Simulation summary

Within ωB97X-D3(BJ), the product complex of the gas-phase protolysis MnCp2 + CH3OH → Mn(CH3O)Cp + CpH (sextet) is found to have a Mn-C bond length (bond that breaks during the reaction) of 2.70 angstrom, a Mn-C MBO (bond broken on reaction) of 0.39, a H-O bond length (bond that breaks during the reaction) of 2.21 angstrom, a H-O MBO (bond broken on reaction) of 0.02, a distance between the Mn and O atoms that become bonded in the reaction of 1.88 angstrom and a MBO(Mn–O) for the bond formed during the reaction of 0.75.